First-principles data

Crystal & System & Theory & Remark & Bond distance of the new Ge-O bond in the final state [Å] & Bond distance of the new H-Si bond in the final state [Å] \\
\hline
dried amorphous SiO$_2$ surface exposing strained Si sites (free OH density 1.4 nm⁻²) & reaction Ge2H6 → GeH2(GeH3)* + H* (opening one of the surface's Si-O bonds), 1.45 nm² of surface per supercell & r2SCAN+rVV10 & one patch of a glass that a learned potential made; the slab has a lower form & 1.81 & 1.45 \\